Calculations on a pair made of interstitial H and Si-site Be in 4H-SiC (on the quasi-cubic site of Si, net spin 1 μB at charge 0 and 0 μB at charge -1, in a metastable form at charge -1) with HSE06 hybrid DFT (remark: from an extrapolated curve; such values missed their lab check) yield a relaxation energy (charge 0, from the geometry of charge -1) of 0.25 eV and a Huang Rhys factor (charge 0, from the geometry of charge -1) of 4.1. With transition-state theory on ωB97M-V//PBE0-D3(BJ), we obtain for the gas-phase reaction Rh(Me-amd)3 + H2 → RhH(Me-amd)2 + HMe-amd (Me-amd: N,N'-dimethylacetamidinato) (remark: not checked against measurements; oxidative addition wasn't searched) a log10 of the rate per molecule in s⁻¹ under 100 Pa of the co-reactant (200 °C) of -6.2, a log10 of the rate per molecule in s⁻¹ under 100 Pa of the co-reactant (300 °C) of -4.4 and a log10 of the rate per molecule in s⁻¹ under 100 Pa of the co-reactant (400 °C) of -3.1. With RPBE, we obtain for Ni_5/β-Mo2N(001) (bare surface) (unreacted with the surface) (remark: the same calculation in r2SCAN+rVV10 missed its lab check; the flat form isn't level) an energy of the heaped or upright form less the flat-lying form of 0.44 eV. With r2SCAN + transition-state theory with a kT/h prefactor, we obtain for a Ga dangling bond (backed by three N) near the interface of SiO2 on the polar faces of Al0.25Ga0.75N (0.6 Å into the Al0.25Ga0.75N from interface 1, the metal face, (0001), of Al0.25Ga0.75N against SiO2, total charge +1, reaction: Ga-H + H on an anion → bare Ga + H2) (remark: one path at one site in one model; the reactants have a lower arrangement; not checked against measurements) a log10 of the zero-point-corrected forward rate per second (at 125 °C) of 10.5 and a log10 of the zero-point-corrected forward rate per second (at 400 °C) of 11.7. Calculations on interstitial N in diamond (C) (in the lowest form on its migration path) with GGA-PBEsol (remark: the same calculation in r2SCAN missed its lab check) yield a relaxation volume (charge 0) of 9.7 Å³. With r2SCAN with half a core hole, we obtain for an O atom (neighbours Ga at 1.87 Å (which has 4 O), Ga at 1.92 Å (3 O), In at 2.09 Å (5 O); 2.3 Å from the defect) at an O vacancy (charge 0; the missing O was bonded to 1 In, 1 Ga and 1 Zn; nearest metals Ga at 1.4 Å, Zn at 1.6 Å, In at 2.4 Å, Ga at 3.1 Å and In at 3.4 Å) in amorphous oxide with a metal composition of In:Ga:Zn = 1:3:2 (1 eV broadening, energy scale calibrated to ZnO's measured peak) (remark: such values missed their lab check; a learned potential made the glass) an onset of the O K-edge absorption (where the cross-section reaches 0.25 Mb) of 531.37 eV, a centroid of the O K-edge absorption (over 528 to 548 eV) of 538.93 eV, a peak energy of the O K-edge absorption (1st of 3 peaks) of 534.8 eV, a peak energy of the O K-edge absorption (2nd of 3 peaks) of 538.9 eV and a peak energy of the O K-edge absorption (3rd of 3 peaks) of 545.9 eV. Calculations on B2 YCd (Pm-3m) (r2SCAN structure) with r2SCAN + spin-orbit coupling + Boltzmann transport with a constant mean free path (remark: the same calculation in r2SCAN missed its lab check) yield an apparent carrier density from the size of the mean Hall coefficient at 295 K of 4.19 ×10²² cm⁻³ and a Hall mobility at 295 K per nm of mean free path of 1.13 cm²/(V s). With PBE0-D3(BJ) on r2SCAN+rVV10 geometries, we obtain for the reaction Si-CH3 + NH3 → Si-NH2 + CH4 of one molecule with one Si-CH3 bond in OSG (SiCOH) with two methyl groups per three Si atoms (modeled as Si27C18O45H54) (at one 1.83 Å bond picked as typical, with the attacked Si bonded to 3 O and 1 C, and the leaving C to 3 H and 1 Si at angles of 108°, 111° and 113° to the bond) (remark: barely checked against measurements; the glass is a bond-switching model; probably about 0.2 eV too low, to judge by coupled cluster on molecules) a transition-state energy (relative to the free gas and the empty glass) of 2.34 eV and an activation barrier (from the molecule's lowest state beside the bond) of 2.58 eV. With DFT-LDA, we obtain for Al-substituted polar orthorhombic HfO2 with Al on 6.25% of cation sites and 1.56% of the O sites vacant to compensate it ((001) film at +1% biaxial strain, one quasi-random Hf30Al2O63 cell) (remark: not checked against measurements) a lattice constant a of 5.218 Å, a lattice constant b of 5.008 Å and a lattice constant c of 4.957 Å. With r2SCAN+rVV10, we obtain for a substrate-free HfO2 film with a thickness of 8 cation layers, cut parallel to the (111) plane of the polar Pca21 crystal (polar axis c, with 4 H2O taken up on each face per 45 Å² cell) (remark: the same calculation in HSE06 missed its lab check; some molecules are loosely bound and turn easily; sensitive to the arrangement of H; the k-mesh can miss a band edge) an ionisation energy (from the bulk band edge, polarization's positive face) of 4.28 eV and an ionisation energy (from the bulk band edge, polarization's negative face) of 7.46 eV. Calculations on an O atom (bonded to C, and to 2 Ru of the surface) of intact adsorbed butanal on adsorbate-free Ru (0001) facet (coverage 0.99 per nm²) with RPBE ΔSCF on r2SCAN+rVV10 geometries (remark: not checked against measurements) yield a core-level O 1s binding-energy shift (relative to O bonded to C in gaseous butanal, after adding the adsorbate-free surface's work function) of -2.37 eV. Calculations on substrate-free 1L h-BN with one adsorbed N atom with HSE06 hybrid DFT yield a most stable charge with Fermi level in mid gap of -1 e, a highest stable charge of 1 e and a lowest stable charge of -1 e. Calculations on thermal atomic layer deposition of Al3Sc on Al/Sc-terminated Al3Sc(111) using Sc(Me-amd)3 followed by Al(CH3)2Cl and then H2 (doses: 10 Pa for 2 s then 100 Pa for 10 s then 100 Pa for 10 s, with 5 s purges, Me-amd: N,N'-dimethylacetamidinate) with a mean-field microkinetic model on optB88-vdW//rev-vdW-DF2 (worse than guessing on published processes) (remark: this model missed its lab check; the precursor already loosens a ligand as it lands; the model has no sink for the precursor's carbon, so any that stays limits growth; saturation is unsure, as dense layers rebuild the surface; no growth of Al3Sc, with solid ScN favoured; that may be false, as this functional puts deposition too far uphill; not yet steady) yield a net Al growth per cycle (100 °C) of 0.00 atoms/nm² and a net Sc growth per cycle (100 °C) of 0.00 atoms/nm². With CCSD(T)//ωB97X-D3(BJ), we obtain for the gas-phase ion-pair formation e⁻ + SiH2(NEt2) → SiH2⁻ + NEt2⁺ (rearranged) + e⁻ (remark: not checked against measurements) a thermochemical threshold energy at 0 K of 6.98 eV. Calculations on the gas-phase dissociative ionization e⁻ + SbHF → SbF⁺ + H + 2 e⁻ with CCSD(T)//ωB97X-D3(BJ) (remark: not checked against measurements) yield a thermochemical threshold energy at 0 K of 11.12 eV. With HSE06 on r2SCAN geometries, we obtain for an O atom (bonded to 2 Ga and 2 Zn at 1.90 to 2.09 Å) in a-GaZnO (Ga:Zn = 2:1) (defect-free, quenched sample 1) (remark: such values missed their lab check; a learned potential made the glass) a quadrupole coupling C_Q of ¹⁷O of 3.09 MHz.